First-principles data

Zr3CN2 (space group P-3m1), neutral interstitial N, 36-atom cell by GGA-PBEsol -> density of states N(E) averaged over approximately E_F ± 0.4 eV 0.268 states/eV per atom
PtTe (space group R-3m) by GGA-PBE -> density of states N(E) averaged over approximately E_F ± 0.4 eV 0.450 states/eV per atom
IrAuAg2 (space group Pmm2) by GGA-PBE -> density of states N(E) averaged over approximately E_F ± 0.4 eV 0.671 states/eV per atom
ordered Sn0.25Si0.25Ge0.5 (space group Cm) by r²SCAN -> density of states N(E) averaged over approximately E_F ± 0.4 eV 0.056 states/eV per atom